Computed values

Calculations on the (010) face of triclinic MgCd$_{2}$ZnGe$_{4}$N$_{8}$ [#1] (against: water) with HSE06, as a correction to r2SCAN+rVV10 (remark: about 0.5 eV more on a face of like energy) yield an ionization energy (HSE06) of 6.30 eV and an electron affinity (EA) from the HSE06 hybrid functional of 3.21 eV.
With HSE06, as a correction to r2SCAN+U+rVV10, we obtain for the (0001) face of trigonal NiVTcO$_{7}$ [#147] an ionization energy (HSE06) of 9.50 eV and a HSE06 electron affinity of the most stable surface of 6.24 eV.
Calculations on the (10$\bar{1}$1) face of trigonal CdAs$_{2}$O$_{6}$ [#162] with HSE06, with the vacuum from r2SCAN+rVV10 yield an ionization energy (HSE06) of 9.26 eV and a HSE06 electron affinity of the most stable surface of 5.02 eV.
With HSE06, as a correction to r2SCAN+rVV10, we obtain for the (0001) surface of K7AsS2 [P63/mmc] an ionization energy (HSE06) of 2.03 eV and a HSE06 electron affinity of the most stable surface of 0.97 eV.
Calculations on the (0001) face of rhombohedral NiO$_{2}$ [#166] with HSE06, as a correction to r2SCAN+U+rVV10 yield an ionization energy (HSE06) of 9.46 eV and a HSE06 electron affinity of the most stable surface of 6.90 eV.
With HSE06, as a correction to r2SCAN+rVV10, we obtain for the (100) surface of SmRhO3 [P21/m] (remark: about 1.7 eV less on a face of like energy; 4f levels left out) an ionization energy (HSE06) of 5.49 eV and a HSE06 electron affinity of the most stable surface of 2.93 eV.
Calculations on the (001) face of monoclinic Cs$_{2}$LiMgAsTe [#11] with HSE06, as a correction to r2SCAN+rVV10 yield an ionization energy (HSE06) of 1.98 eV and an electron affinity (EA) from the HSE06 hybrid functional of -0.18 eV.
With HSE06, as a correction to r2SCAN+rVV10, we obtain for the (100) surface of YBiO4 [P21/c] (remark: about 1.6 eV more on a face of like energy; a learned potential puts a cut that couldn't be used 0.29 J/m² lower) an ionization energy (HSE06) of 6.52 eV and a HSE06 electron affinity of the most stable surface of 3.93 eV.
In experiments on CaO (Fm-3m), the electron affinity is 0.8 eV (approximate). With HSE06, as a correction to r2SCAN+rVV10, we obtain for the (100) face of CaO (against: Si) an ionization energy (HSE06) of 4.98 eV and an electron affinity (EA) from the HSE06 hybrid functional of -0.33 eV.
Calculations on the (001) face of alpha-AgSO$_{4}$ [#15] with HSE06, as a correction to r2SCAN+rVV10 yield an ionization energy (HSE06) of 8.12 eV and a HSE06 electron affinity of the most stable surface of 6.25 eV.
With HSE06, as a correction to r2SCAN+rVV10, we obtain for the (001) face of monoclinic Ag$_{3}$InF$_{6}$ [#14] (remark: about 0.5 eV less on a face of like energy) an ionization energy (HSE06) of 7.81 eV and an electron affinity (EA) from the HSE06 hybrid functional of 5.07 eV.
Calculations on the (001) face of tetragonal VO(AsO$_{4}$) [#85] with HSE06, as a correction to r2SCAN+rVV10 yield an ionization energy (HSE06) of 9.90 eV.
Calculations on the (110) surface of SrCdGeS4 [Ama2] (against: water) with HSE06, as a correction to r2SCAN+rVV10 yield an ionization energy (HSE06) of 6.85 eV and an electron affinity (EA) from the HSE06 hybrid functional of 3.51 eV.
Calculations on the (110) face of orthorhombic Ba$_{2}$AsF [#29] with HSE06, as a correction to r2SCAN+rVV10 yield an ionization energy (HSE06) of 3.39 eV and a HSE06 electron affinity of the most stable surface of 1.56 eV.
Calculations on the (0001) surface of HgCd3Cl4F4 [P-3m1] with HSE06, as a correction to r2SCAN+rVV10 (remark: the crystal distorts in a learned potential) yield an ionization energy (HSE06) of 8.51 eV and a HSE06 electron affinity of the most stable surface of 4.89 eV.
With HSE06, as a correction to r2SCAN+rVV10, we obtain for the (001) face of monoclinic LiVMoO$_{6}$ [#11] (remark: about 0.5 eV more on a face of like energy; the crystal distorts in a learned potential) an ionization energy (HSE06) of 8.09 eV and a HSE06 electron affinity of the most stable surface of 4.01 eV.
Calculations on the (01$\bar{1}$2) face of rhombohedral LiBiF$_{6}$ [#148] with HSE06, as a correction to r2SCAN+rVV10 yield an ionization energy (HSE06) of 12.27 eV and a HSE06 electron affinity of the most stable surface of 6.81 eV.
Calculations on the (11$\bar{2}$) face of monoclinic Lu$_{2}$MgGeO$_{6}$ [#14] (against: GaAs) with HSE06, as a correction to r2SCAN yield an ionization energy (HSE06) of 8.19 eV and an electron affinity (EA) from the HSE06 hybrid functional of 1.63 eV.
With HSE06, as a correction to r2SCAN+rVV10, we obtain for the (001) face of triclinic N$_{2}$H$_{8}$ThW$_{6}$S$_{20}$Br$_{8}$Cl$_{6}$ [#2] (against: water) (remark: from the mean of two faces 0.6 eV apart) an ionization energy (HSE06) of 5.87 eV and an electron affinity (EA) from the HSE06 hybrid functional of 2.84 eV.
Calculations on the (100) face of orthorhombic SrTh(BO$_{3}$)$_{2}$ [#31] (against: GaN) with HSE06, as a correction to r2SCAN yield an ionization energy (HSE06) of 7.76 eV and an electron affinity (EA) from the HSE06 hybrid functional of 1.16 eV.
Calculations on the (001) face of triclinic Ni$_{4}$MnRe$_{2}$As$_{4}$TeO$_{26}$ [#2] with HSE06, as a correction to r2SCAN+U+rVV10 yield an ionization energy (HSE06) of 9.90 eV and a HSE06 electron affinity of the most stable surface of 6.11 eV.
Calculations on the (110) surface of ZnVOF5 [I4mm] with HSE06, as a correction to r2SCAN+rVV10 yield an ionization energy (HSE06) of 10.42 eV and a HSE06 electron affinity of the most stable surface of 5.99 eV.
With HSE06, as a correction to r2SCAN+rVV10, we obtain for the (001) face of tetragonal NaSr$_{5}$Ca$_{2}$MnMo$_{7}$O$_{32}$ [#81] an ionization energy (HSE06) of 8.14 eV and a HSE06 electron affinity of the most stable surface of 5.79 eV.
With HSE06, as a correction to r2SCAN+rVV10, we obtain for the (0001) surface of Sr3Bi8CdO24 [P-31m] an ionization energy (HSE06) of 8.95 eV and a HSE06 electron affinity of the most stable surface of 6.70 eV.